DFT results

r²SCAN+U predicts that NaCoTaO4 [Pc, no. 7] has an atomic volume of 11.9 Å³/atom. r²SCAN+rVV10 gives SnW2Se6 [C2/m, no. 12] an atomic volume of 23.2 Å³/atom. r2SCAN predicts that Y2CoVN4 [Pc, no. 7] has an atomic volume of 13.1 Å³/atom. PBEsol gives YFe2SiC [Cmcm, no. 63] an atomic volume of 12.7 Å³/atom.